{"compound": "anatase cell of 8 TiO2 units with 1 Ba and 2 Ta occupying Ti positions", "system": "lowest arrangement found, stress-free, space group P2", "method": "DD-PBE0 on r2SCAN+rVV10 geometries", "remark": "not checked against measurements", "calculated Eg [eV]": 3.60}
{"compound": "perovskite SrHfO3", "system": "(110) film at +2% biaxial strain, space group Pnma", "method": "HSE06 on r2SCAN+rVV10 geometries", "remark": "not checked against measurements", "calculated Eg [eV]": 5.64}
{"compound": "few-layer MoSe2 (N = 4) with AbA BaB AbA BaB stacking order", "system": "sites lettered from the bottom, anions in capitals", "method": "HSE06 on r2SCAN+rVV10 geometries", "remark": "not checked against measurements", "calculated Eg [eV]": 1.53}
{"compound": "polar orthorhombic (Pca21) ZrO2 with Ti on 6.25% of the cation sites", "system": "clamped to the polar phase's (111) plane at -3% biaxial strain, in its own lowest orientation, one quasi-random Zr30Ti2O64 cell", "method": "HSE06 on r2SCAN+rVV10 geometries", "remark": "not checked against measurements", "calculated Eg (counting any defect levels) [eV]": 4.77}
{"compound": "monoclinic HfO2 (P21/c) with uncompensated O vacancies on 1.56% of O sites", "system": "stress-free, Hf32O63 cell", "method": "PBEsol", "remark": "not checked against measurements", "calculated Eg (counting any defect levels) [eV]": 1.56}
{"compound": "Hf0.5Zr0.5O2 in the tetragonal P42/nmc structure with Sr replacing 3.12% of the cations, charge-balanced by vacancies on 1.56% of the O sites", "system": "clamped to the polar phase's (111) plane at +1% biaxial strain, in its own lowest orientation, one quasi-random Zr16Hf15SrO63 cell", "method": "PBEsol", "remark": "not checked against measurements; the tetragonal cell is distorted, and is tetragonal only on average", "calculated Eg (counting any defect levels) [eV]": 4.03}
{"compound": "scandium-doped wurtzite GaN (33.3% of cation sites) with dopants filling consecutive basal planes in turn", "system": "stress-free, Ga32Sc16N48 cell", "method": "r2SCAN+rVV10", "remark": "the same calculation in HSE06 missed its lab check", "calculated Eg (counting any defect levels) [eV]": 2.81}
{"compound": "wurtzite Al0.67Sc0.33N with Ti on 4.17% of the cation sites and C on 4.17% of the anion sites", "system": "stress-free, one quasi-random Al30Sc16Ti2C2N46 cell, lowest unconstrained path found for polarization reversal in 48 formula units", "method": "HSE06 on r2SCAN+rVV10 geometries", "calculated Eg (at the transition state) [eV]": 2.22}
{"compound": "perovskite BaTiO3 with 2 Al for Ti and 1 O vacancy in 8 formula units", "system": "lowest arrangement found, stress-free, space group P4mm", "method": "HSE06 on r2SCAN+rVV10 geometries", "remark": "not checked against measurements", "calculated Eg [eV]": 3.51}
{"compound": "polar orthorhombic (Pca21) HfO2 with Sr on 6.25% of the cation sites and compensating vacancies on 3.12% of the O sites", "system": "(001) film at -2% biaxial strain, one quasi-random Hf30Sr2O62 cell", "method": "PBEsol", "remark": "not checked against measurements", "calculated Eg (counting any defect levels) [eV]": 3.65}
{"compound": "Ca/Si co-substituted wurtzite AlN with cation-site fractions of 12.5% Ca and 12.5% Si", "system": "stress-free, one quasi-random Al36Ca6Si6N48 cell", "method": "HSE06", "remark": "this method missed its lab check", "calculated Eg (counting any defect levels) [eV]": 3.77}
{"compound": "HfO2 in the tetragonal P42/nmc structure with Lu replacing 12.5% of the cations, charge-balanced by vacancies on 3.12% of the O sites", "system": "stress-free, one quasi-random Hf28Lu4O62 cell", "method": "PBEsol", "remark": "not checked against measurements", "calculated Eg (counting any defect levels) [eV]": 4.20}
{"compound": "rs-Al0.83Sc0.17N with 8.33 cation% Y", "system": "stress-free, one quasi-random Al36Sc8Y4N48 cell", "method": "HSE06 on r2SCAN+rVV10 geometries", "remark": "this method missed its lab check", "calculated Eg (counting any defect levels) [eV]": 2.71}
{"compound": "TiO2 in the rutile structure", "system": "(001) film at -1% biaxial strain, space group P42/mnm", "method": "DD-PBE0 on r2SCAN+rVV10 geometries", "remark": "not checked against measurements", "calculated Eg [eV]": 3.00}
{"compound": "Sc-substituted wurtzite GaN (50% of all cation sites) with substitution limited to every second c-plane cation layer", "system": "stress-free, Ga24Sc24N48 cell, uniform polarization reversal through the layered hexagonal structure", "method": "HSE06 on r2SCAN+rVV10 geometries", "calculated Eg (at the transition state) [eV]": 1.61}
{"compound": "5-layer stack of BN in Ab Bc Ab Ca Ab stacking", "system": "sites lettered from the bottom, anions in capitals", "method": "optB86b-vdW", "remark": "not checked against measurements", "calculated Eg [eV]": 4.19}
{"compound": "polar orthorhombic (Pca21) HfO2 with Sr on 3.12% of the cation sites and compensating vacancies on 1.56% of the O sites", "system": "(001) film at -2% biaxial strain, one quasi-random Hf31SrO63 cell, uniform polarization reversal with the polar and spacer layers swapping roles", "method": "HSE06 on r2SCAN+rVV10 geometries", "calculated Eg (at the transition state) [eV]": 5.59}
{"compound": "rock salt AlN with Cr on 25% of the cation sites", "system": "stress-free, one quasi-random Al36Cr12N48 cell", "method": "LDA", "remark": "the same calculation in HSE06 missed its lab check; a structure wasn't relaxed in its final electronic state; an electronic state is unsure", "calculated Eg (counting any defect levels) [eV]": 0.44}
{"compound": "antipolar Pbca-HfO2 with 12.5% of the host cations replaced by yttrium and 12.5% by tantalum", "system": "stress-free, one quasi-random Hf24Y4Ta4O64 cell", "method": "HSE06 on r2SCAN+rVV10 geometries", "remark": "not checked against measurements", "calculated Eg (counting any defect levels) [eV]": 5.11}
{"compound": "non-polar orthorhombic (Pbcn) HfO2 with uncompensated vacancies on 4.69% of the O sites", "system": "stress-free, Hf32O61 cell", "method": "PBEsol", "remark": "not checked against measurements", "calculated Eg (counting any defect levels) [eV]": 1.04}
{"compound": "P21/c HfO2 with 18.8% of the cations replaced by Yb, charge-balanced by O vacancies at 4.69% site concentration", "system": "stress-free, one quasi-random Hf26Yb6O61 cell", "method": "HSE06 on r2SCAN+rVV10 geometries", "remark": "not checked against measurements; 4f levels left out", "calculated Eg (counting any defect levels) [eV]": 5.31}
{"compound": "polar orthorhombic (Pca21) Hf0.5Zr0.5O2 with In on 18.8% of the cation sites and compensating vacancies on 4.69% of the O sites", "system": "stress-free, one quasi-random Hf13Zr13In6O61 cell", "method": "HSE06", "remark": "not checked against measurements; the polar phase is strongly distorted; a more distorted form of the stress-free polar phase is lower", "calculated Eg (counting any defect levels) [eV]": 4.72}
{"compound": "rock salt GaN with Zr on 18.8% of the cation sites and compensating vacancies on 6.25% of the cation sites", "system": "stress-free, one quasi-random Ga36Zr9N48 cell", "method": "HSE06 on r2SCAN+rVV10 geometries", "remark": "this method missed its lab check", "calculated Eg (counting any defect levels) [eV]": 2.96}
{"compound": "wurtzite-structure Al0.75Sc0.25N with 8.33% of its cation sites occupied by Ga", "system": "(0001) film at +2% biaxial strain, one quasi-random Al32Sc12Ga4N48 cell", "method": "HSE06 on r2SCAN+rVV10 geometries", "remark": "this method missed its lab check", "calculated Eg (counting any defect levels) [eV]": 4.40}
{"compound": "polar orthorhombic (Pca21) ZrO2 with Y on 6.25% of the cation sites and Nb on 6.25% of the cation sites", "system": "(001) film at 0% biaxial strain, one quasi-random Zr28Y2Nb2O64 cell, uniform polarization reversal with the polar and spacer layers swapping roles", "method": "HSE06 on r2SCAN+rVV10 geometries", "calculated Eg (at the transition state) [eV]": 4.79}
{"compound": "ZrO2 in the tetragonal P42/nmc structure with Pb replacing 6.25% of the cations, charge-balanced by vacancies on 3.12% of the O sites", "system": "stress-free, one quasi-random Zr30Pb2O62 cell", "method": "HSE06", "remark": "not checked against measurements; the tetragonal cell is distorted, and is tetragonal only on average", "calculated Eg (counting any defect levels) [eV]": 4.79}
{"compound": "layered hexagonal (held flat) GaN", "system": "clamped to the wurtzite phase's (0001) plane at +3% biaxial strain", "method": "LDA", "remark": "the same calculation in HSE06 missed its lab check", "calculated Eg [eV]": 1.78}
{"compound": "Lu-substituted GaN in the zinc blende structure, with a Lu cation site fraction of 4.17%", "system": "stress-free, one quasi-random Ga46Lu2N48 cell", "method": "r2SCAN+rVV10", "remark": "the same calculation in HSE06 missed its lab check", "calculated Eg (counting any defect levels) [eV]": 2.24}
{"compound": "polar orthorhombic (Pca21) ZrO2 with Y on 6.25% of the cation sites and compensating vacancies on 1.56% of the O sites", "system": "(111) film at -3% biaxial strain, one quasi-random Zr30Y2O63 cell, uniform polarization reversal with the polar and spacer layers swapping roles", "method": "HSE06 on r2SCAN+rVV10 geometries", "calculated Eg (at the transition state) [eV]": 4.98}
{"compound": "perovskite-type CaZrO3", "system": "(110) film at +2% biaxial strain, space group Pnma", "method": "HSE06 on r2SCAN+rVV10 geometries", "remark": "not checked against measurements", "calculated Eg [eV]": 5.72}
{"compound": "perovskite-type SrHfO3 with 1 Hf and 1 vacancy, both on the Sr sublattice, per 8 formula units", "system": "lowest arrangement found, stress-free, space group Pmm2", "method": "DD-PBE0 on r2SCAN+rVV10 geometries", "remark": "not checked against measurements", "calculated Eg [eV]": 6.25}
{"compound": "orthorhombic antipolar polymorph of Hf0.5Zr0.5O2 with Pbca symmetry", "system": "clamped to the polar phase's (001) plane at +3% biaxial strain, in its own lowest orientation, one quasi-random Hf16Zr16O64 cell", "method": "HSE06 on r2SCAN+rVV10 geometries", "remark": "not checked against measurements", "calculated Eg [eV]": 5.46}